DFT results

RPBE//rev-vdW-DF2 predicts that the reaction Ni(CH2CHCH2)2* → Ni(CH2CHCH2)(CH2CHCH)* + H* on Al/Ni-terminated NiAl(110) precovered with 5.3 C2H5 per nm² (0.94 nm² cell) (remark: the layer has a lower arrangement that the search missed; the layer rearranges into a higher form than its reference, and a lower one may exist; the reactant is unbound in this method, so this means little) has an intrinsic activation energy of the surface step, from the adsorbed reactant of 3.55 eV.